Computed values

According to rev-vdW-DF2, a single Sn atom adsorbed on clean GaAs(110) (unreacted with the surface) (remark: the same calculation in r2SCAN+rVV10 missed its lab check; the program warned about an electronic state) has a binding energy against the free atom (positive if bound) of 2.68 eV.

According to RPBE on rescaled rev-vdW-DF2 geometries, outward diffusion of C at the Mo(100) surface (1.3 C atoms/nm², from its most stable site up to 2.15 Å deep to that on the surface) (remark: the same calculation in rev-vdW-DF2 missed its lab check) has an overall barrier (without zero-point energy) of 2.13 eV.

At the RPBE on r2SCAN geometries level, Bi diffusion via vacancies in Nb4N3 (I4/mmm) (on Nb's site, paired with a vacancy of Nb) (remark: the same calculation in r2SCAN missed its lab check) shows an activation energy of diffusion at a fixed vacancy concentration of 2.94 eV.

According to DFT-HSE06, near-interface O vacancy in GeO2/Ge(111) (2.3 Å into the amorphous GeO2 from interface 1, at a site bonded to 2 Ge) (remark: one site in one model; one charge is only metastable; this method missed its lab check; includes rebonding) has a vertical level above valence band of Ge (charge +1 to 0) of 0.21 eV, a relaxation energy after the vertical transition (charge +1 to 0) of 1.12 eV and a mass-weighted displacement ΔQ between the charge states (+1/0) of 15.2 amu^½ Å.

According to ωB97X-D3(BJ), the formation of RuH3(CH3O)(PF3)3 from RuH2(PF3)3 and CH3OH by gas-phase oxidative addition has a Hirshfeld charge on the Ru in the first reactant of 0.06 e, a O-H distance (reacting bond in the second reactant) of 0.96 Å, a O-H Mayer bond order (reacting bond in the second reactant) of 0.98 and a Hirshfeld charge on the O in the second reactant of -0.26 e.

According to harmonic transition-state theory on r2SCAN+rVV10//rev-vdW-DF2, the reaction RhCp(CO)2* → Rh(cyclo[CCHCHCHCH])(CO)2* + H* on Si-terminated MnP-type RhSi(011) (axes b < a < c) (remark: the same calculation in rev-vdW-DF2 missed its lab check on barriers; an adsorbate's ring lies on the surface, and has nearly left its metal) has a log10 of the backward rate constant in s⁻¹ (300 °C, per site at unit coverages) of -4.3.

At the r2SCAN ΔSCF on r2SCAN+rVV10 geometries level, a C atom (in C2H5Zn; bonded to 2 H, C and Zn) of the adsorbed product of the step O-H* + ZnEt2 → O-ZnEt* + C2H6 on Ge(100)-(2×1), with one OH and one H on each dimer, and every OH on the same side of the row (coverage 0.78 per nm²) (remark: its lab check passed, but had no case like this; the product may have lower forms) shows a core-level C 1s binding energy (from the vacuum level of the adsorbate-free surface, calibrated to one measured line) of 288.42 eV.

According to DD-PBE0 on HSE06 geometries, Ca on Zr's site next to N on O's site in monoclinic ZrO2 (P21/c) (charge +2, spin 1/2, on the O site with 3 Zr at a mean 2.09 Å, about C1 symmetry, nucleus: Zr with 7 O at 2.03 to 2.27 Å and 1 N at 2.58 Å, 2.58 Å from the atom with the most spin) (remark: the isotropic part is numerically unsure by about 3 MHz; the isotropic part lacks core polarization) has an isotropic ⁹¹Zr hyperfine coupling a of -12.0 MHz.

At the r2SCAN on r2SCAN+rVV10 geometries level, an N atom (in C6H18HfN3; bonded to 2 C and Hf; accepting an H bond from N; one of 3 alike) of the adsorbed product of the step N-H* + Hf(NMe2)4 → N-Hf(NMe2)3* + HNMe2 on θ-TaN(0001), with a full layer of NH in the places of the next N (coverage 1.12 per nm²) (remark: an idealized termination; the program warned about the relaxation's electronic state; the product may have lower forms) shows a Bader charge of N (ground state) of -1.29 e, a Bader charge of N (with the core hole, counting its charge) of -1.19 e, an adsorbate's gain of Bader electrons with the core hole (which overstates the charge transfer) of 0.41 and a range of the initial-state N 1s shifts over the like atoms (highest less lowest) of 0.14 eV.

According to DFT-r2SCAN, the Al-N pair (AlIn–NO) in bixbyite indium oxide (charge +2, C1 symmetry, local vibrational mode: the 2nd highest of 3 found about its light atoms, shared by the defect's Al and N) has a share of the mode's kinetic energy (on the defect's N) of 0.53, a share of the mode's kinetic energy (on the defect's Al) of 0.36 and an angle of the motion from a ⟨100⟩ direction (for the defect's N) of 19 degrees.

According to rev-vdW-DF2//r2SCAN+rVV10, the reaction Ga(C2H5)3(g) + H* → Ga(C2H5)2* + C2H6(g) (exchange with a surface group; the molecule's C atom bonds to the surface group's H atom, and the rest of the molecule stays on the surface) at a surface In atom on H-covered InN(0001) (H on three top atoms in four, 1.30 nm² cell) (remark: not checked against measurements) has an activation barrier (from the adsorbed state) of 1.05 eV, a transition-state energy (relative to the separated reactants) of -0.02 eV, a reverse barrier (from the adsorbed products) of 1.88 eV and an overall barrier (largest rise from any state to a later one, desorption included) of 1.05 eV.

At the DFT-r2SCAN level, an O atom (bonded to 3 Ga; 3.48 Å from the defect) at interstitial H (charge +1; as a hydroxyl; nearest metals Ga at 2.5 Å, Ga at 2.5 Å, Ga at 2.8 Å, Ga at 2.9 Å and Ga at 3.2 Å) in amorphous Ga2O3 (remark: not checked against measurements; a learned potential made the glass; includes a lasting rearrangement of the glass; without the cell's charged background, about 0.2 eV higher per unit of positive charge; with the core hole its sign may differ) shows an initial-state O 1s binding-energy shift (relative to its element's mean in the defect-free film) of 0.33 eV and an initial-state O 1s binding-energy shift (relative to the same atom without the defect) of -0.04 eV.

According to ωB97M-V/SMD//B3LYP-D4, Si cluster model SiH(SiH3)2-H undergoing Si-H oxidation by H2O2 in water (no further explicit waters, etchant at 1 mol/L, one-step oxidation) (remark: this method missed its lab check; the change with temperature is unreliable) has a Gibbs energy barrier at 80 °C (largest rise from the reactants or any minimum reached first) of 176.0 kJ/mol and a log10 of the Eyring rate per bond in s⁻¹ (80 °C, 1 mol/L of etchant) of -13.2.

According to r2SCAN ΔSCF, a Ga atom (neighbours O at 1.86, 1.89, 1.92 and 2.04 Å; H at 1.82 Å; nearest metal Ga at 3.05 Å; 1.82 Å from the defect) at an O vacancy holding one H (charge -1; as H on metal; the missing O was bonded to 3 Ga; nearest metals Ga at 1.9 Å, Ga at 2.1 Å, Ga at 2.2 Å, Ga at 3.2 Å and Ga at 3.3 Å) in amorphous InGaO_x (In/Ga = 1/5) (remark: not checked against measurements; a learned potential made the glass; metals trap two of the electrons, and in HSE06 such forms are almost never as stable as charge +1; without the cell's charged background, about 0.2 eV higher per unit of positive charge) has a core-level Ga 2p binding-energy shift (relative to its element's mean in the defect-free film) of -0.36 eV.

According to ωB97M-V//ωB97X-D3(BJ), hfac⁻ formation by DEA to gaseous TiCl3(1,1,1,5,5,5-hexafluoropentane-2,4-dionato), with TiCl3 as the neutral co-fragment (hfac: hexafluoroacetylacetonato) (remark: not checked against measurements) has a thermochemical threshold energy at 0 K of -0.49 eV.

At the ωB97M-V/SMD//B3LYP-D4 level, the aqueous cleavage of the Si-N bond of Si(OSi(OH)3)(OH)2-NHSiH3 (a cluster model of nitride with silica on it) by HF with H3PO4 (3 further explicit waters, etchant at 1 mol/L, its parts already together, associative path) (remark: this method missed its lab check; ωB97M-V's Si-N barriers are far below those from measured etch rates) shows a Gibbs energy barrier at 25 °C (largest rise from the reactants or any minimum reached first) of 24.0 kJ/mol and a log10 of the Eyring rate per bond in s⁻¹ (25 °C, 1 mol/L of preassociated etchant) of 8.6.